r2SCAN meta-GGA gives Er5Pt2Bi (space group I4/mcm, No. 140) a 5d orbital population per Er atom (occupied states) of 2.0, an occupied Er 5d band center relative to the Fermi level of -2.26 eV, a 5d orbital population per Pt atom (occupied states) of 8.9, an occupied Pt 5d band center relative to the Fermi level of -3.84 eV, a 6s orbital population per Bi atom (occupied states) of 1.6 and an occupied Bi 6s band center relative to the Fermi level of -11.48 eV.
r2SCAN meta-GGA gives Na3PtO4 (space group P2/c) a minimum platinum–oxygen bond distance d_min of 1.95 angstrom and a minimum sodium–oxygen bond distance d_min of 2.25 angstrom.
r2SCAN meta-GGA gives Zr6AlC4 (space group Cmcm, No. 63) a CIELAB lightness L* of 73, a CIE a* of -3, a b* of 0.00 and a chroma (C*ab) of 3.
r2SCAN shifted to the HSE06 gap gives Ba2ZnGe2O7 (space group P-421m, No. 113) an index of refraction at 589 nm for light polarized perpendicular to the c-axis of 1.75 and a refractive index at 589 nm for light polarized along c of 1.78. Experiment gives it a refractive index of 1.764 (at 589 nm, greatest principal value) and a refractive index of 1.752 (at 589 nm, middle principal value).